Calculated properties

compound & space group & system & theory & remark & result \\
\hline
Ba4SrCdN2Bi2 & Cmmm & - & HSE12 & - & computed smallest direct gap 0.542 eV \\
In2PtGeO6 & R3 & +3.6% uniaxial strain along [0001], other dimensions held & HISS+SOC & doubtful: the cell isn't fully relaxed & computed smallest direct gap 1.120 eV; applied uniaxial stress (σ > 0 for tension) 16.40 GPa \\
ULi6O6 & R-3m & - & hybrid DFT (HSE06) & - & computed smallest direct gap 4.063 eV \\
scheelite-type ReRbO4 & - & +3% biaxial strain in the (100) plane, other dimensions held & DFT (PBEsol) & - & computed smallest direct gap 4.344 eV \\
LiRbGeF6 & P312 & +3% biaxial strain in the (11-20) plane, other dimensions held & PBEsol0 & - & computed smallest direct gap 9.246 eV; median of the energy distribution of optical transitions 19.23 eV \\
ordered Cs0.5Rb0.5IO3 & Pm & on the lattice of CsKI2O6 & hybrid DFT (HSE06) & - & computed smallest direct gap 4.196 eV; median of the energy distribution of optical transitions 10.33 eV \\
Zn2Cd4MgTe7 & Imm2 & -2% uniaxial strain along [100] & DFT (PBEsol) & - & computed smallest direct gap 0.852 eV \\
ordered Hg0.75Zn0.25Se0.75Te0.25 & Pm & - & HISS & - & computed smallest direct gap 0.630 eV \\
Sn3Ti2SSe9 & P3m1 & on the lattice of Sn3Zr2SSe9 & hybrid DFT (HSE06) & - & computed smallest direct gap 0.982 eV \\
C26H16Se2 & P21/c & - & r2SCAN+D3(BJ) & - & computed smallest direct gap 2.308 eV \\
POF & P41212 & - & hybrid DFT (HSE06) & - & computed smallest direct gap 3.728 eV \\
ordered Cs2Rb0.5K0.5Bi & P-62m & - & DFT (r2SCAN) & - & computed smallest direct gap 0.418 eV \\